Q: What does PBEsol give for In$_{2}$AlGa$_{3}$N$_{6}$ (Cm, no. 8) (remark: doubtful: it includes the strain energy of another functional's geometry)?
A: The energy of mixing from InGa2N3 and InAl2N3 in the Cm structure is -0.091 meV/atom.